{"compound": "SiH2Cl2 adsorbed on bare Ge(100), with buckled dimers (p(2×2))", "system": "coverage 0.78 per nm², intact", "method": "r2SCAN+rVV10", "remark": "at best metastable, as a reacted form is lower in r2SCAN+rVV10", "shortest nonbonded distance from adsorbate Cl to surface Ge [Å]": 2.98, "largest change in Si-Cl bond length on adsorption [Å]": 0.030, "largest change in Si-H bond length on adsorption [Å]": -0.003}
{"compound": "SiMe3Cl adsorbed on Si0.5Ge0.5(100)-(2×1), with one H on each dimer atom", "system": "0.82 intact molecules per nm²", "method": "r2SCAN+rVV10", "remark": "one random arrangement of the alloy", "shortest nonbonded distance from adsorbate Cl to surface Ge [Å]": 3.87, "largest change in Si-Cl bond length on adsorption [Å]": 0.011}